Simulation summary

We ran r2SCAN on ThRu2SiC (Cmcm) and found that its cell volume per atom is 15.8 Å³/atom.
We ran r2SCAN on Mn₃Fe₆Ga₃Ge₂ (P4mm, tetragonal) and found that its cell volume per atom is 12.8 Å³/atom.